Calculated properties

Formula & Symmetry & System & Method & Remark & Result \\
\hline
alpha-Al₂O₃ & #167 & point defect Au_Al, defects of charge +2, no scattering by free electrons or holes, mean over crystal directions & r2SCAN + T-matrix and Boltzmann transport & this method missed its lab check on dopants that give free carriers; the defect's scattering is probably a little low; may not be converged in the phonon mesh & defect density required to reduce the lattice thermal conductivity by 10% at room temperature 1.3e+19 per cm³; defect density required to reduce the lattice thermal conductivity by 50% at room temperature 2.1e+20 per cm³ \\
one Ru atom adsorbed on two Ta monolayers grown pseudomorphically on W(110) & - & - & r2SCAN+rVV10 & the added element's arrangement is assumed & nearest Ta neighbor distance in the transition-state geometry of the most favorable hop 2.37 Å; Δz from the clean surface's topmost atom, at the saddle point of the hop with the lowest activation energy 1.81 Å; Bader charge at the saddle point for the most favorable hop -0.85 e; Hirshfeld spin moment (absolute value) of the diffusing adatom at the top of the lowest hopping barrier 0.00 μB \\